rev-vdW-DF2 run on single Hf-for-Cu substitution in the uppermost atomic plane of Cu(100) finished: vertical position of Hf above the clean surface's outermost atoms = 0.31 Å, Hf off-centering distance = 0.31 Å, nearest Hf–Cu separation = 2.62 Å, Bader net atomic charge Q(Hf) = 1.27 e, largest atomic displacement in the host lattice = 0.07 Å
rev-vdW-DF2 run on single Hf-for-W substitution in the uppermost atomic plane of W(100) finished: vertical position of Hf above the clean surface's outermost atoms = 0.30 Å, Hf off-centering distance = 0.37 Å, nearest Hf–W separation = 2.82 Å, Bader net atomic charge Q(Hf) = 0.99 e, largest atomic displacement in the host lattice = 0.09 Å